At the LDA level, naumannite (Ag2Se) (+1.5% biaxial (001) strain at constant perpendicular cell length) (remark: doubtful: it relaxed to a cell whose proportions differ from the given one's by over 8%) shows a total energy per atom referenced to zero strain of 5.210 meV per atom and a mean biaxial stress (tension positive) of 2.857 GPa.
According to PBE, Ga3AlAs2Sb2 (R3m) (+0.75% biaxial strain in the (0001) plane) has a total energy per atom referenced to zero strain of 0.976 meV per atom and a mean biaxial stress (tension positive) of 0.840 GPa.